{"formula": "Br4 Cs2 I2 Sn1", "sg": "I4/mmm, No. 139", "case": "neutral V(Sn) defect, relative to the pure elements, supercell of 36 atoms", "xc": "LDA", "remark": "doubtful: it includes the strain energy of another functional's geometry", "formation energy [eV]": 3.31}
{"formula": "ordered Cs0.5Li0.5Cl", "sg": "P4/nmm, No. 129", "case": "Br(Cl) defect (6-fold site), 1 of 16 replaced", "xc": "PBEsol+D3(BJ)", "remark": "doubtful: it includes the strain energy of another functional's geometry", "substitution energy [eV]": 0.33}
{"formula": "Al8 As12 Ga3 In1", "sg": "Cm, No. 8", "xc": "GFN1-xTB (tight binding)", "longitudinal speed of sound in a polycrystal [km/s]": 4.752, "transverse speed of sound in a polycrystal [km/s]": 2.437, "elastic Debye temperature [K]": 288.1}
{"formula": "Sr6ZrO8", "sg": "Fm-3m", "xc": "GW (G0W0@HSE06)", "computed band gap [eV]": 5.87}
{"formula": "orthorhombic Bi2SiO5", "sg": "Cmc2_1, No. 36", "case": "Ga(Si) defect, 1 of 4 replaced", "xc": "PBEsol+D3", "computed widest gap near the Fermi level [eV]": 2.430, "computed gap between filled and empty levels [eV]": 0.173}
{"formula": "Ag5 Ga4", "sg": "I4/mmm, No. 139", "case": "(110) face, 14.0 Å thick film", "xc": "HSE06", "remark": "doubtful", "density of states within about 0.2 eV of the Fermi level [states/eV per atom]": 0.269}
{"formula": "Co1 Rh1", "sg": "I4_1/amd, No. 141", "case": "(100) face, 5.4 Å thick film", "xc": "LDA", "work function [eV]": 4.95}
{"formula": "ordered Cd0.75Zn0.25S0.75Te0.25", "sg": "P1, No. 1", "xc": "HSE06", "volume [Å³ per atom]": 26.3}
{"formula": "C3 Ge1 Sn4", "sg": "P-43m, No. 215", "xc": "PBEsol", "energy of mixing from SnC and SnGe in the F-43m structure [meV/atom]": 217.3}
{"formula": "Al1 Sn11 Zr20", "sg": "Amm2, No. 38", "xc": "rVV10", "density of states within about 0.4 eV of the Fermi level [states/eV per atom]": 0.654}
{"formula": "SiSn", "sg": "P-3m1", "xc": "HSE06", "computed smallest direct gap [eV]": 0.898}
{"formula": "Al1 C2 Ru1 Zr4", "sg": "P-6m2, No. 187", "case": "N(C) defect, 1 of 8 replaced", "xc": "PBEsol", "density of states within about 0.4 eV of the Fermi level [states/eV per atom]": 0.544}
{"formula": "C5 Nb1 Si4", "sg": "P3m1, No. 156", "xc": "MS1", "density of states within about 0.4 eV of the Fermi level [states/eV per atom]": 0.216}
{"formula": "Ag2 Cu3", "sg": "R-3m, No. 166", "xc": "PBEsol", "remark": "without LO-TO splitting", "highest zone-center phonon [cm⁻¹]": 246}
{"formula": "cubic TiS2", "sg": "Fd-3m, No. 227", "case": "Ca(Ti) defect, 1 of 16 replaced", "xc": "HSE06", "computed widest gap near the Fermi level [eV]": 0.488, "computed gap between filled and empty levels [eV]": 0.000, "observed": "undoped TiS2 (C6, P-3m1): optical gap 0.7 eV (298 K, Ti1+xS2, x near 0)"}
{"formula": "B2 Ga2 In1 P5", "sg": "R3m, No. 160", "case": "(11-20) face, 7.3 Å thick film", "xc": "mBEEF", "computed smallest direct gap [eV]": 1.216}
{"formula": "Co2PtNi3", "sg": "C2/m", "case": "neutral Pt-on-Co antisite (next to 6 Co and 6 Ni), 36-atom cell, from the pure elements", "xc": "optPBE-vdW", "remark": "doubtful: it includes the strain energy of another functional's geometry", "formation energy [eV]": 0.03}
{"formula": "ordered PbCdSn2Te3.5S0.5", "sg": "Cm, No. 8", "xc": "PBEsol", "mean distance from Te to its 6 nearest neighbours [Å]": 3.143, "mean distance from S to its 6 nearest neighbours [Å]": 2.956}
{"formula": "ordered W0.875Mo0.125N", "sg": "P2, No. 3", "case": "neutral V(N) defect (site 3 of 3), relative to the pure elements, supercell of 32 atoms", "xc": "r2SCAN", "formation energy [eV]": -0.09}
{"formula": "Cu2 Ge1 O4", "sg": "Fddd, No. 70", "xc": "r2SCAN", "lattice constant a [Å]": 7.879, "lattice constant b [Å]": 7.879, "lattice constant c [Å]": 9.772}
{"formula": "Au3 Cu1 In2 Sn3", "sg": "P3m1, No. 156", "case": "neutral V(In) defect (4-fold site), 36-atom supercell", "xc": "vdW-DF-cx", "density of states within about 0.4 eV of the Fermi level [states/eV per atom]": 0.368}
{"formula": "TiHf8", "sg": "P6/mmm", "xc": "AM05", "formation energy [eV per atom]": 0.07}
{"formula": "Mn1 Pd1 Si2 Y1", "case": "(100)-oriented slab, about 8 Å thick, with iron in place of the outermost manganese", "xc": "HSE06", "computed band gap [eV]": 0.00}
{"formula": "Li2 Si1 Zn1", "sg": "P6_3/mmc, No. 194", "case": "(0001) face, 4.1 Å thick film", "xc": "HSE06", "ionization energy [eV]": 2.13}
{"formula": "ordered In0.2Al0.8P0.4As0.6", "sg": "Cm, No. 8", "case": "(010) face, 4.0 Å thick film", "xc": "r2SCAN+D3(BJ)", "remark": "doubtful: it includes the strain energy of another functional's geometry", "surface energy [J/m²]": 0.80}
{"formula": "ordered SnS0.25Se1.75", "sg": "Cm, No. 8", "case": "freestanding sheet, thickness 1 layer", "xc": "SCAN", "remark": "doubtful", "ionization energy [eV]": 6.29}
{"formula": "I6 K1 Mn1 Sb1", "sg": "P312, No. 149", "xc": "r2SCAN+rVV10", "remark": "doubtful: it includes the strain energy of another functional's geometry", "formation energy [eV per atom]": -1.05}
{"formula": "orthorhombic IrSi", "case": "(010) face, 6.5 Å thick film", "xc": "PBEsol", "surface energy [J/m²]": 2.12}
{"formula": "3R-ScCuO2", "case": "Te(Sc) defect, 1 of 7 replaced", "xc": "r2SCAN", "lattice constant a [Å]": 3.276, "lattice constant c [Å]": 17.02, "mean distance from the doped site to its 6 nearest neighbours [Å]": 2.373, "change in volume per atom [%]": 3.743}
{"formula": "AsSBr", "sg": "P21/m", "xc": "HISS", "computed band gap [eV]": 2.16, "observed": "AsSBr (phase not stated): optical gap 2.67 eV (absorption edge)"}
{"formula": "Ag12 Ba1", "sg": "C2/m, No. 12", "case": "neutral V(Ag) defect (site 1 of 3), Ba-rich limit, 26-atom supercell", "xc": "HSE06", "remark": "doubtful: it includes the strain energy of another functional's geometry", "formation energy [eV]": 0.70}
{"formula": "Ir2 Sn1 U2", "sg": "P4/mbm, No. 127", "xc": "HSE06", "computed band gap [eV]": 0.00}